## NiAg3 in Pm-3m, (111) surface, 6.8 Å film
DFT-r2SCAN results
remark: doubtful
density of electronic states g(E) within roughly 0.2 eV on either side of the Fermi level: 0.470 states/eV per atom

## LaRu2Si2 in I4/mmm, No. 139, (1 0 0) surface plane, t_film = 4.2 Å
DFT-r2SCAN results
density of electronic states g(E) within roughly 0.2 eV on either side of the Fermi level: 0.728 states/eV per atom

## TaSnTe4 in P2/m, No. 10
DFT-r2SCAN results
density of electronic states g(E) within roughly 0.2 eV on either side of the Fermi level: 0.452 states/eV per atom

## 6R-CaSi2 in R-3m, No. 166, (11-20) surface plane, t_film = 5.8 Å
r²SCAN+rVV10 results
density of electronic states g(E) within roughly 0.2 eV on either side of the Fermi level: 0.416 states/eV per atom

## orthorhombic NiGe in Pnma, (010) surface, 5.2 Å film
DFT-PBEsol results
density of electronic states g(E) within roughly 0.2 eV on either side of the Fermi level: 0.493 states/eV per atom

## L12 ScIn3, (1 1 1) surface plane, t_film = 10.3 Å
WC results
remark: doubtful
density of electronic states g(E) within roughly 0.2 eV on either side of the Fermi level: 0.538 states/eV per atom

## FeNiB in Ima2, No. 46, (0 1 0) surface plane, t_film = 10.0 Å
DFT-PBEsol results
density of electronic states g(E) within roughly 0.2 eV on either side of the Fermi level: 0.790 states/eV per atom
spin polarisation of the electronic states near the Fermi level: -45.83 %
highest spin magnetic moment among all atomic sites: 2.585 Bohr magnetons

## AuTlSe2 in I-4m2, No. 119, (1 0 0) surface plane, t_film = 5.5 Å
DFT-PBEsol results
remark: doubtful: the cells may differ in a second way, such as a distortion that only some of them made, so their differences needn't come from the stated change
density of electronic states g(E) within roughly 0.2 eV on either side of the Fermi level: 0.718 states/eV per atom

## MnCo in P-6m2, No. 187
DFT-PBEsol results
density of electronic states g(E) within roughly 0.2 eV on either side of the Fermi level: 1.305 states/eV per atom
⟨vF⟩: 3.153 10⁵ m/s

## TaNbN2 in P-3m1, No. 164
DFT-PBEsol results
density of electronic states g(E) within roughly 0.2 eV on either side of the Fermi level: 0.286 states/eV per atom
⟨vF⟩: 4.374 10⁵ m/s

## GaBNSb in R3m, No. 160
DFT-PBEsol results
density of electronic states g(E) within roughly 0.2 eV on either side of the Fermi level: 0.140 states/eV per atom

## Cu2Sb2Se5 in P-3m1
PBE+D3(BJ) results
density of electronic states g(E) within roughly 0.2 eV on either side of the Fermi level: 0.617 states/eV per atom